Simulation summary

HSE06 predicts that In on the Hf site in ferroelectric orthorhombic HfO2 (charge +1, spin 1, about C1 symmetry, nucleus: Hf with 7 O at 2.04 to 2.21 Å, 2.18 Å from the atom with the most spin) (remark: a lower, rearranged state exists; the electron may be partly the host's own; the isotropic part lacks core polarization) has an isotropic ¹⁷⁷Hf hyperfine coupling a of -9.81 MHz and an axial ¹⁷⁷Hf hyperfine coupling b (A∥ = a + 2b) of -0.35 MHz.